Calculated properties

r²SCAN on HSE06 geometries run on wurtzite AlN, Hg dopant on an Al site, charge +1, spin 1, about Cs symmetry, nucleus: Al with 4 N at 1.88 to 1.90 Å, 1.9 Å from the atom with the most spin, mean of 2 alike finished: ²⁷Al nuclear quadrupole coupling constant (NQCC) = 4.39 MHz, ∫(ρ↑ − ρ↓) dV over the atom's Voronoi cell = -0.002 electrons
PBEsol on HSE06 geometries run on sapphire (Al2O3), Ga-vacancy pair (Ga_Al–V_O), charge +1, spin 1/2, about C1 symmetry, nucleus: Al with 5 O at 1.83 to 1.94 Å, 3.3 Å from the atom with the most spin (remark: this charge is never the stable one) finished: ²⁷Al nuclear quadrupole coupling constant (NQCC) = 8.04 MHz, ∫(ρ↑ − ρ↓) dV over the atom's Voronoi cell = 0.144 electrons